Computed values

compound  case  theory  remark  ¹⁷O quadrupole coupling C_Q (eQV_zz/h) [MHz]  η_Q
InGaZnO4 (amorphous, low density, 5.53 g/cm³)  O atom (neighbours Ga at 1.87 Å (which has 4 O), Zn at 1.89 Å (4 O), In at 2.06 Å (5 O); 3.23 Å from the defect) at an O vacancy (charge 0; the missing O was bonded to 1 Ga and 3 Zn; nearest metals Zn at 1.7 Å, Ga at 1.8 Å, Zn at 2.2 Å, Zn at 3.3 Å and Zn at 3.5 Å)  LAK on r2SCAN geometries  such values missed their lab check; a learned potential made the glass  3.27  0.34